DFT results

We ran GGA-PBEsol on the (1 1 0) surface plane of yttrium scandium indium nitride (YScIn2N4) (P4mm, No. 99) (film 7.0 angstroms in thickness) and found that its conduction band minimum below the vacuum level is 3.28 eV. We ran AM05 on the (001) surface of Cs5AuBr4 (I4/mmm) (18.0 Å film) and found that its conduction band minimum below the vacuum level is 1.48 eV. When Sr2SiF8(0 0 1) (C2/m, No. 12) (film 8.7 angstroms in thickness) is calculated with HSE06, the conduction band minimum below the vacuum level is 0.51 eV. When a 2D sheet of SiSbTe3 (R-3, No. 148) (1L) is calculated with vdW-DF2, the conduction band minimum below the vacuum level is 3.88 eV. When a (110) film of Ba2AuP (about 8 Å thick (on the ordered crystal's own axes)) is calculated with HSE06, the conduction band minimum below the vacuum level is 2.40 eV. When a sheet of Au2BrI (P42cm) (4 layers) is calculated with r²SCAN (remark: doubtful), the conduction band minimum below the vacuum level is 2.97 eV. We ran LDA on a (11-20) surface slab of HgGeS (approx. thickness 9 Å, Pb instead of the outermost Ge) and found that its conduction band minimum below the vacuum level is 3.90 eV. When the (10-10) surface plane of cesium beryllium phosphide (Cs4BeP2) (R-3m, No. 166) (film 5.2 angstroms in thickness) is calculated with GGA-PBEsol (remark: doubtful: two programs disagree under PBEsol), the conduction band minimum below the vacuum level is 1.26 eV.